DFT results

Formula, Symmetry, System, Method, Remark, Result
an extra Ni atom in amorphous Nb2O5, -, "charge +1, Fermi level at mid-gap, mean over cells' lowest sites", r²SCAN+rVV10 on r²SCAN geometries, not checked against measurements; a learned potential made the glass; charge or spin leaves the guest in some cells; the glass settled further in some cells, solution energy (against bulk Ni) -0.31 eV; solution energy (against a free Ni atom) -5.16 eV
W2C, P-31m, "Au migration by the vacancy mechanism, on W's site, paired with a vacancy of W", RPBE on r²SCAN geometries, not checked against measurements; activation energies built on it missed their lab check, migration barrier (along [001]) 3.29 eV; upper bound on the migration barrier (in all three dimensions) 3.35 eV; top of the highest hop in which the guest moves (above the lowest guest-vacancy pair) 2.45 eV
tetragonal lead titanium oxide, P4mm, Sc_{Pb}, DFT-HSE06, a further charge may be stable; this method missed its lab check, highest stable charge 1 e; lowest stable charge 0.00 e
bare Mo(110), -, "one impact of a neutral 75 eV Ar atom, incident along the normal, aimed at a point 0.1 Å from the middle of the widest gap between the top atoms, on a line that passes 1.56 Å from Mo at the top and 1.72 Å from Mo at the top, slab at 0 K, depths below the host's highest atom, negative above it", r²SCAN molecular dynamics, "one trajectory, not a mean", kinetic energy of the slab (at 0.7 fs) 0.00 eV; kinetic energy of the slab (at 4.1 fs) 0.00 eV; kinetic energy of the slab (at 7.5 fs) 0.00 eV; kinetic energy of the slab (at 10.9 fs) 0.00 eV; kinetic energy of the slab (at 14.4 fs) 0.03 eV; kinetic energy of the slab (at 18.1 fs) 0.44 eV